Simulation summary

LAK on r2SCAN geometries gives Si (Fd-3m) with Se on 1.56% of the Si sites (7.7×10²⁰ cm⁻³) (periodic array of neutral dopants, at the undoped r2SCAN lattice, no spin-orbit coupling) (remark: not checked against measurements) a computed band gap of the undoped host of 1.137 eV.